{"formula": "complex of one oxygen vacancy and 2 hydrogen atoms near the interface of orthorhombic-phase HfO2(100) on amorphous SiO2", "case": "at a depth of 0.7 Å in orthorhombic HfO2, measured from interface 1", "xc": "TASK", "remark": "one site in one model; one charge is only metastable; the same calculation in HSE06 missed its lab check", "defect charge transition energy (-1/-2) above the valence band edge of orthorhombic HfO2 [eV]": 6.02}